NaAuO2 [#51] / HSE06 hybrid DFT / calculated energy gap 2.68 eV
Hf5HgF2 [P3m1] / r2SCAN+rVV10 / calculated energy gap 0.00 eV
Ru4Ir3B3 [P63mc] / r2SCAN meta-GGA / calculated energy gap 0.00 eV
PbYCl5 [#14] / r2SCAN+rVV10 / calculated energy gap 4.44 eV